First-principles data

| Crystal | System | Functional | Remark | Result |
|---|---|---|---|---|
| H2 adsorbed on Ge(100)-(2×1) with one OH and one H per dimer, all OH on the same side of the row | coverage 0.78 per nm², intact | rev-vdW-DF2//r2SCAN+rVV10 | not checked against measurements | binding energy to the surface (negative if bound) -0.08 eV |
| Al(CH3)Cl2 adsorbed on Al-terminated NiAl(100) | - | RPBE//rev-vdW-DF2 | the same calculation in rev-vdW-DF2 missed its lab check | ΔE_ads (negative for stable adsorption) -1.71 eV; ΔE_form (ref. Al(s), CH4(g), HCl(g), H2(g)) -3.13 eV |
| SiMe3Cl adsorbed on Si(111), with one F on each top Si atom | coverage 0.87 per nm², intact | ωB97M-V//r2SCAN+rVV10 | not checked against measurements; an idealized termination | binding energy to the surface (negative if bound) -0.28 eV |
| atomic N adsorbed on α-quartz SiO2(10-10) with 7.6 vicinal silanols per nm² | coverage 0.76 per nm² | HSE06-D3//r2SCAN+rVV10 | the same calculation in r2SCAN+rVV10 missed its lab check; at best metastable, as a reacted form is lower in r2SCAN+rVV10; a bond of the surface opens | binding energy to the surface (negative if bound) -0.27 eV; adsorption energy E_ads, with ½ E(N2) as the adsorbate reference 4.64 eV |